DFT results

With r²SCAN+rVV10, we obtain for triclinic InSeH in P-1 (on the lattice of AuSeH) a minimum optical phonon frequency ω_min at the Γ point (imaginary modes negative) of -281.7 cm-1.
With MS1, we obtain for orthorhombic ZrFe3Co2 in Imm2 a net magnetic moment μ of 1.67 μB/atom.
Calculations on orthorhombic CdZn7Se2Te6 in Pmm2 with DFT-PBEsol (remark: doubtful) yield a mean electronic dielectric constant ε∞ of 8.846 and a n_avg (long-wavelength limit, mean over directions) of 2.974.
With hybrid DFT (HSE06), we obtain for trigonal YAgSeS in P3m1 an average volume per atom of 24.9 A^3/atom.
With DFT (r2SCAN), we obtain for zinc-blende AlAs in F-43m (+1.2% shear strain between [001] and [110]) a calculated minimum direct band gap of 2.579 eV. When unstrained AlAs (F-43m) is measured, the smallest direct gap is 3.02 eV.
With DFT (r2SCAN), we obtain for GaAl2BP4 in Pmm2 an average volume per atom of 18.1 A^3/atom.
Calculations on monoclinic Ba2La2O2S3 in C2/m with MACE-MPA-0 (machine-learned potential) yield a Voigt–Reuss–Hill shear modulus of 16.48 GPa, an E_VRH of 42.24 GPa, an isotropic Poisson ratio (VRH) of 0.282, a polycrystalline P-wave velocity of 3.359 km s⁻¹, a transverse wave speed cT in a polycrystalline solid of 1.851 km s⁻¹ and a θD from elastic constants of 207.0 K.
With DFT-PBEsol, we obtain for tetragonal In6P3As2Sb in P-4m2 a single-crystal elastic constant C44 of 35.17 GPa, an isotropic Poisson ratio (VRH) of 0.299, a Vickers hardness HV from an empirical formula of 4.057 GPa, a polycrystalline P-wave velocity of 4.223 km s⁻¹, a transverse wave speed cT in a polycrystalline solid of 2.261 km s⁻¹ and a θD from elastic constants of 248.4 K.